| formula | space group | case | experimental value | theory | result |
|---|---|---|---|---|---|
| HfZrMoN3 | P-6m2 | - | - | vdW-DF-cx | density of states within about 0.4 eV of the Fermi level 0.547 states/eV per atom |
| MoRhPt | I4mm | (110) surface, 7.7 Å film | - | BEEF-vdW | density of states within about 0.2 eV of the Fermi level 1.175 states/eV per atom |
| FeCoNiAl | F-43m | neutral Ni on the Fe site (Ni(Fe)), 32-atom simulation cell, with respect to the elemental phases | - | r2SCAN | formation energy 0.15 eV |
| ZnSe | C222 | - | ZnSe (F-43m): refractive index = 2.42 (at 7000 nm) | EV93 | onset of strong absorption (10 per μm) 3.074 eV; reflectance at 589 nm 28.13 %; refractive index at 589 nm 3.253; extinction coefficient at 589 nm 0.135; refractive index at 193 nm 1.748; extinction coefficient at 193 nm 2.408 |